DFT results

With HSE06-D3(BJ)//r2SCAN+rVV10 with a ωB97M-V cluster correction, we obtain for the etch step (*Si)SiF3 + HF(g) + NH3(g) → *SiH + NH3(g) + SiF4(g) (HF breaking the last Si-Si back bond, with NH3 as the proton's relay; once the site has reacted with 2 HF) on Si(111) with a full layer of H, one on each top Si atom (cell area 1.15 nm²) (remark: r2SCAN+rVV10 missed its lab check on barriers) an activation energy Ea, referenced to the adsorbed state of 0.40 eV, a transition-state energy relative to the separated reactants of -0.44 eV, an activation energy of the reverse reaction, measured from the adsorbed products of 1.74 eV and an overall energy barrier, desorption included (largest energy rise from any state to any later state) of 0.43 eV.